Relaxed structures from a DFT study of SiF4 adsorbed on Si-terminated Mo3Si(110) precovered with 14.8 F per nm²

They can include metastable forms and reference structures, such as a clean host or a free molecule. Learned potentials proposed many of the starting structures, and made any amorphous part.

A slab (F24Mo48Si25), relaxed in rev-vdW-DF2 with the first 32 atoms held:
97
Lattice="11.9807 0 0 -3.9936 11.2955 0 0 0 25" pbc="T T F"
Si 5.99 0 6
Si 9.984 1.412 6
Si 1.997 2.824 6
Si 5.99 4.236 6
Si -1.997 5.648 6
Si 1.997 7.06 6
Si 5.99 8.472 6
Si -1.997 9.884 6
Mo 0.499 0.706 6.865
Mo 3.494 0.706 6.865
Mo -0.499 3.53 6.865
Mo 8.486 3.53 6.865
Mo 4.493 6.354 6.865
Mo 7.488 6.354 6.865
Mo 0.499 9.178 6.865
Mo 3.494 9.178 6.865
Mo 7.987 0.706 7.729
Mo 5.99 2.118 7.729
Mo 3.994 3.53 7.729
Mo 1.997 4.942 7.729
Mo 0 6.354 7.729
Mo -1.997 7.766 7.729
Mo 7.987 9.178 7.729
Mo 5.99 10.589 7.729
Mo 1.498 2.118 8.594
Mo 10.483 2.118 8.594
Mo 6.489 4.942 8.594
Mo 9.485 4.942 8.594
Mo 2.496 7.766 8.594
Mo 5.491 7.766 8.594
Mo -1.498 10.589 8.594
Mo 1.498 10.589 8.594
Si 0.006 0.006 9.449
Si 4 1.427 9.421
Si 7.963 2.827 9.431
Si 0.024 4.233 9.43
Si 3.987 5.632 9.421
Si 7.98 7.054 9.449
Si 0.015 8.453 9.41
Si 3.979 9.902 9.409
Mo -2.537 9.131 10.278
Mo 6.53 9.224 10.278
Mo 9.438 0.647 10.394
Mo 6.518 0.768 10.371
Mo 5.458 3.484 10.398
Mo 2.53 3.575 10.398
Mo 1.469 6.291 10.372
Mo -1.452 6.413 10.393
Mo 9.984 3.53 11.024
Mo -0.078 2.088 11.126
Mo 8.066 4.972 11.127
Mo 4.026 7.77 11.07
Mo -0.031 10.586 11.072
Mo 1.975 0.727 11.173
Mo 6.011 6.331 11.176
Mo 1.997 9.178 11.177
Mo 4.46 1.89 11.967
Mo 7.512 2.243 11.988
Mo 0.472 4.816 11.987
Mo 3.529 5.168 11.965
Mo 8.428 7.832 12.029
Mo -0.459 7.986 11.961
Mo 4.452 10.369 11.962
Mo 7.546 10.524 12.029
Si 6.005 8.43 12.829
Si -2.012 9.925 12.828
Si 2.023 7.67 13.224
Si 1.97 10.693 13.223
Si 10.551 1.758 13.297
Si 9.418 5.306 13.298
Si 1.919 1.973 13.368
Si 6.065 5.084 13.37
F 5.899 1.109 13.544
F 2.105 5.958 13.542
F 8.89 1.734 13.676
F 1.428 3.55 13.7
F 6.566 3.512 13.703
F -0.903 5.332 13.673
F 10.835 0.227 13.947
F 3.524 2.252 13.91
F 4.46 4.786 13.911
F 9.129 6.836 13.949
F 0.447 7.674 13.937
F 3.546 10.68 13.939
F 5.721 8.318 14.42
F -1.729 10.037 14.419
F 2.87 8.057 14.526
F 1.117 10.311 14.522
F 11.002 2.638 14.555
F 8.967 4.426 14.556
F 1.371 1.268 14.688
F 6.598 5.786 14.698
F 1.002 5.484 16.219
F 2.625 3.514 16.496
F 3.496 5.919 16.657
Si 2.283 4.973 16.982
F 2.007 4.965 18.529

A slab (F24Mo48Si25), relaxed in rev-vdW-DF2 with the first 32 atoms held:
97
Lattice="11.9807 0 0 -3.9936 11.2955 0 0 0 25" pbc="T T F"
Si 5.99 0 6
Si 9.984 1.412 6
Si 1.997 2.824 6
Si 5.99 4.236 6
Si -1.997 5.648 6
Si 1.997 7.06 6
Si 5.99 8.472 6
Si -1.997 9.884 6
Mo 0.499 0.706 6.865
Mo 3.494 0.706 6.865
Mo -0.499 3.53 6.865
Mo 8.486 3.53 6.865
Mo 4.493 6.354 6.865
Mo 7.488 6.354 6.865
Mo 0.499 9.178 6.865
Mo 3.494 9.178 6.865
Mo 7.987 0.706 7.729
Mo 5.99 2.118 7.729
Mo 3.994 3.53 7.729
Mo 1.997 4.942 7.729
Mo 0 6.354 7.729
Mo -1.997 7.766 7.729
Mo 7.987 9.178 7.729
Mo 5.99 10.589 7.729
Mo 1.498 2.118 8.594
Mo 10.483 2.118 8.594
Mo 6.489 4.942 8.594
Mo 9.485 4.942 8.594
Mo 2.496 7.766 8.594
Mo 5.491 7.766 8.594
Mo -1.498 10.589 8.594
Mo 1.498 10.589 8.594
Si 11.977 -0.001 9.422
Si 4.011 1.431 9.424
Si 7.973 2.826 9.438
Si 0.009 4.255 9.399
Si 4.025 5.629 9.447
Si 7.995 7.086 9.407
Si 0.004 8.459 9.413
Si 4.003 9.917 9.413
Mo 2.529 3.593 10.289
Mo 9.449 0.668 10.406
Mo 6.565 0.778 10.399
Mo 5.443 3.454 10.437
Mo 1.475 6.309 10.378
Mo -1.455 6.444 10.37
Mo -2.522 9.139 10.392
Mo 6.544 9.252 10.39
Mo 4.022 7.788 11.024
Mo 0.014 10.578 11.023
Mo 2.021 0.699 11.149
Mo -0.001 2.119 11.109
Mo 10.002 3.589 11.105
Mo 8.024 4.976 11.063
Mo 2.008 9.162 11.124
Mo 6 6.431 11.151
Mo 7.649 2.285 12.019
Mo 0.428 4.769 11.956
Mo 3.432 5.039 11.995
Mo 8.451 7.552 11.966
Mo -0.437 7.955 11.996
Mo 4.413 10.397 11.984
Mo 7.573 10.796 11.979
Mo 4.371 1.889 12.107
Si 5.988 4.404 12.709
Si 1.956 2.834 12.761
Si 1.849 11.116 12.86
Si 10.46 1.953 13.248
Si 9.936 5.182 13.157
Si 5.889 7.689 13.334
Si 2.214 7.865 13.312
Si -1.844 10.765 13.345
F -2.097 6.891 13.566
F 2.658 6.279 13.704
F -1.153 9.284 13.704
F 5.45 9.291 13.679
F 3.408 11.203 13.723
F 10.535 0.314 13.751
F 8.857 1.99 13.818
F 4.719 4.652 13.822
F -3.38 10.223 13.844
F 6.816 3.502 13.87
F -0.458 5.158 13.898
F 0.654 7.595 13.907
F 7.481 7.898 13.919
F 1.139 10.791 14.303
F 1.895 2.806 14.386
F 4.533 2.107 14.463
F 9.127 4.743 14.472
F -0.842 2.565 14.563
F 2.861 8.578 14.59
F 2.517 0.235 14.696
F 5.288 7.034 14.663
Si 4.998 2.093 16.008
F 6.473 1.568 16.05
F 4.916 3.57 16.521
F 4.045 1.172 16.833

A slab (F24Mo48Si25), relaxed in rev-vdW-DF2 with the first 32 atoms held:
97
Lattice="11.9807 0 0 -3.9936 11.2955 0 0 0 25" pbc="T T F"
Si 5.99 0 6
Si 9.984 1.412 6
Si 1.997 2.824 6
Si 5.99 4.236 6
Si -1.997 5.648 6
Si 1.997 7.06 6
Si 5.99 8.472 6
Si -1.997 9.884 6
Mo 0.499 0.706 6.865
Mo 3.494 0.706 6.865
Mo -0.499 3.53 6.865
Mo 8.486 3.53 6.865
Mo 4.493 6.354 6.865
Mo 7.488 6.354 6.865
Mo 0.499 9.178 6.865
Mo 3.494 9.178 6.865
Mo 7.987 0.706 7.729
Mo 5.99 2.118 7.729
Mo 3.994 3.53 7.729
Mo 1.997 4.942 7.729
Mo 0 6.354 7.729
Mo -1.997 7.766 7.729
Mo 7.987 9.178 7.729
Mo 5.99 10.589 7.729
Mo 1.498 2.118 8.594
Mo 10.483 2.118 8.594
Mo 6.489 4.942 8.594
Mo 9.485 4.942 8.594
Mo 2.496 7.766 8.594
Mo 5.491 7.766 8.594
Mo -1.498 10.589 8.594
Mo 1.498 10.589 8.594
Si 4.006 1.42 9.422
Si 7.967 2.796 9.409
Si 0.023 4.241 9.409
Si 3.99 5.627 9.413
Si 0.014 8.459 9.434
Si 4.004 9.894 9.427
Si 7.966 11.291 9.415
Si 7.955 7.07 9.456
Mo -1.458 6.399 10.349
Mo -2.509 9.127 10.268
Mo 9.403 0.647 10.415
Mo 6.525 0.758 10.403
Mo 5.448 3.466 10.402
Mo 2.528 3.58 10.392
Mo 1.457 6.281 10.389
Mo 6.543 9.249 10.408
Mo 3.996 7.75 11.039
Mo 1.978 0.717 11.114
Mo -0.042 2.122 11.062
Mo 9.974 3.548 11.056
Mo 8.001 4.929 11.051
Mo 2.004 9.156 11.141
Mo -0.003 10.585 11.111
Mo 5.985 6.294 11.194
Mo 4.397 1.897 11.982
Mo 7.574 2.337 11.983
Mo 0.379 4.77 11.981
Mo 3.528 5.155 11.96
Mo 8.617 7.703 12.031
Mo -0.512 7.92 11.994
Mo 4.358 10.409 12.011
Mo 7.646 10.773 11.988
Si 6.124 8.307 12.741
Si -1.994 9.902 12.818
Si 9.792 5.588 12.94
Si 10.334 1.86 13.181
Si 1.662 10.871 13.189
Si 1.764 2.043 13.289
Si 2.106 7.737 13.261
Si 6.058 5.088 13.421
F 2.302 6.063 13.605
F 5.625 1.256 13.671
F 1.351 3.644 13.675
F 6.737 3.582 13.728
F 10.688 0.301 13.822
F 8.719 1.756 13.76
F -0.646 5.442 13.762
F 5.277 9.304 13.8
F 3.274 10.873 13.811
F 3.339 2.266 13.886
F 4.47 4.603 13.858
F 0.545 7.719 13.937
F 7.307 7.994 13.919
F 9.005 5.128 14.283
F 10.843 2.733 14.427
F -1.761 10.156 14.406
F 2.938 8.216 14.543
F 0.965 10.338 14.528
F 1.158 1.329 14.582
F 6.376 5.796 14.813
F -2.348 7.702 15.764
F 7.979 9.639 16.206
Si -2.884 8.727 16.837
F -1.699 9.61 17.37
F 8.475 7.917 18.035

A slab (F24Mo48Si25), relaxed in rev-vdW-DF2 with the first 32 atoms held:
97
Lattice="11.9807 0 0 -3.9936 11.2955 0 0 0 25" pbc="T T F"
Si 5.99 0 6
Si 9.984 1.412 6
Si 1.997 2.824 6
Si 5.99 4.236 6
Si -1.997 5.648 6
Si 1.997 7.06 6
Si 5.99 8.472 6
Si -1.997 9.884 6
Mo 0.499 0.706 6.865
Mo 3.494 0.706 6.865
Mo -0.499 3.53 6.865
Mo 8.486 3.53 6.865
Mo 4.493 6.354 6.865
Mo 7.488 6.354 6.865
Mo 0.499 9.178 6.865
Mo 3.494 9.178 6.865
Mo 7.987 0.706 7.729
Mo 5.99 2.118 7.729
Mo 3.994 3.53 7.729
Mo 1.997 4.942 7.729
Mo 0 6.354 7.729
Mo -1.997 7.766 7.729
Mo 7.987 9.178 7.729
Mo 5.99 10.589 7.729
Mo 1.498 2.118 8.594
Mo 10.483 2.118 8.594
Mo 6.489 4.942 8.594
Mo 9.485 4.942 8.594
Mo 2.496 7.766 8.594
Mo 5.491 7.766 8.594
Mo -1.498 10.589 8.594
Mo 1.498 10.589 8.594
Si 3.99 1.429 9.424
Si 7.964 2.821 9.414
Si 0.008 4.249 9.42
Si 3.959 5.63 9.412
Si 8.009 7.057 9.417
Si 0.012 8.433 9.425
Si 3.985 9.89 9.436
Si -3.974 11.28 9.437
Mo 9.452 0.664 10.26
Mo 6.518 9.232 10.35
Mo 6.525 0.758 10.388
Mo 5.427 3.469 10.404
Mo 2.549 3.585 10.415
Mo 1.429 6.268 10.421
Mo -1.479 6.415 10.409
Mo -2.552 9.102 10.393
Mo 5.978 6.384 11.043
Mo -0.024 10.57 11.013
Mo -0.021 2.11 11.091
Mo 9.961 3.527 11.116
Mo 7.923 4.927 11.101
Mo 4.003 7.775 11.057
Mo 2.002 0.701 11.166
Mo 2.019 9.239 11.172
Mo 4.451 1.898 11.988
Mo 7.609 2.232 11.982
Mo 0.359 4.655 12.01
Mo 3.672 5.139 11.993
Mo 8.351 7.594 11.99
Mo -0.481 8.024 11.986
Mo 4.583 10.549 12.009
Mo 7.46 10.744 11.994
Si 1.974 7.213 12.716
Si 9.991 1.426 12.82
Si 5.741 8.415 12.952
Si 1.784 2.301 13.212
Si 6.486 4.62 13.225
Si 9.762 4.898 13.278
Si -1.897 10.55 13.255
Si 2.002 10.447 13.38
F 1.671 3.976 13.634
F -1.648 8.884 13.639
F 5.514 0.759 13.651
F 4.832 4.463 13.697
F 9.368 6.497 13.691
F 2.851 6.316 13.842
F 0.665 7.373 13.816
F 7.285 8.227 13.763
F 3.378 2.314 13.858
F 6.823 3.071 13.891
F -0.63 5.095 13.894
F -3.461 10.484 13.924
F 3.541 10.678 14.027
F 4.951 8.1 14.333
F 10.168 1.65 14.414
F 1 1.808 14.519
F 6.854 5.54 14.486
F -1.096 11.073 14.54
F 9.183 4.179 14.583
F 1.324 9.783 14.667
F 2.704 4.091 16.343
F 5.161 3.361 16.446
F 4.545 5.851 16.645
Si 4.103 4.386 17.004
F 3.992 4.229 18.564

A slab (F20Mo48Si24), relaxed in rev-vdW-DF2 with the first 32 atoms held:
92
Lattice="11.9807 0 0 -3.9936 11.2955 0 0 0 25" pbc="T T F"
Si 5.99 0 6
Si 9.984 1.412 6
Si 1.997 2.824 6
Si 5.99 4.236 6
Si -1.997 5.648 6
Si 1.997 7.06 6
Si 5.99 8.472 6
Si -1.997 9.884 6
Mo 0.499 0.706 6.865
Mo 3.494 0.706 6.865
Mo -0.499 3.53 6.865
Mo 8.486 3.53 6.865
Mo 4.493 6.354 6.865
Mo 7.488 6.354 6.865
Mo 0.499 9.178 6.865
Mo 3.494 9.178 6.865
Mo 7.987 0.706 7.729
Mo 5.99 2.118 7.729
Mo 3.994 3.53 7.729
Mo 1.997 4.942 7.729
Mo 0 6.354 7.729
Mo -1.997 7.766 7.729
Mo 7.987 9.178 7.729
Mo 5.99 10.589 7.729
Mo 1.498 2.118 8.594
Mo 10.483 2.118 8.594
Mo 6.489 4.942 8.594
Mo 9.485 4.942 8.594
Mo 2.496 7.766 8.594
Mo 5.491 7.766 8.594
Mo -1.498 10.589 8.594
Mo 1.498 10.589 8.594
Si 0.007 0.006 9.449
Si 4 1.428 9.422
Si 7.963 2.827 9.43
Si 0.024 4.233 9.43
Si 3.987 5.632 9.422
Si 7.98 7.054 9.449
Si 0.015 8.453 9.409
Si 3.979 9.902 9.409
Mo -2.536 9.131 10.278
Mo 6.53 9.224 10.278
Mo 9.438 0.647 10.394
Mo 6.518 0.768 10.372
Mo 5.458 3.485 10.399
Mo 2.53 3.576 10.398
Mo 1.469 6.292 10.371
Mo -1.451 6.413 10.394
Mo 9.984 3.53 11.024
Mo -0.078 2.088 11.125
Mo 8.066 4.972 11.125
Mo 4.025 7.77 11.071
Mo -0.031 10.586 11.072
Mo 1.976 0.728 11.174
Mo 6.011 6.332 11.173
Mo 1.997 9.178 11.176
Mo 4.46 1.891 11.968
Mo 7.513 2.244 11.987
Mo 0.475 4.817 11.987
Mo 3.528 5.168 11.968
Mo 8.428 7.831 12.028
Mo -0.459 7.986 11.962
Mo 4.452 10.369 11.962
Mo 7.546 10.524 12.028
Si 6.006 8.431 12.828
Si -2.012 9.925 12.828
Si 2.024 7.664 13.224
Si 1.97 10.692 13.223
Si 10.549 1.756 13.295
Si 9.42 5.304 13.295
Si 1.92 1.975 13.368
Si 6.069 5.085 13.367
F 5.896 1.107 13.545
F 2.091 5.953 13.544
F 8.888 1.729 13.675
F 1.423 3.548 13.702
F 6.566 3.512 13.702
F -0.901 5.331 13.675
F 10.837 0.225 13.946
F 3.524 2.263 13.913
F 4.465 4.798 13.912
F 9.132 6.835 13.946
F 0.448 7.677 13.939
F 3.546 10.678 13.938
F 5.726 8.32 14.419
F -1.73 10.036 14.419
F 2.877 8.047 14.523
F 1.117 10.308 14.521
F 11 2.637 14.551
F 8.968 4.424 14.552
F 1.38 1.272 14.694
F 6.609 5.789 14.691
